{"compound": "Sn₂Co₂Th", "space_group": "I4/mmm, #139", "method": "DFT-r2SCAN", "largest atomic moment [μB]": 1.19, "magnetisation [T]": 0.24, "size of the spin polarisation at Fermi level [%]": 20, "lead of parallel spins over the best other order [meV per magnetic atom]": 5}